DFT results

At the DFT-PBE level, a Sb atom occupying a Si lattice site in C40 tungsten disilicide (dopant: Sb, 5.56%) shows a unit cell dimension a of 4.658 Å, a cell length c of 6.720 Å, a ⟨d⟩ from the doped site to its 10 NNs of 2.742 Å and an atomic volume change ΔΩ/Ω_0 of 3.126 %.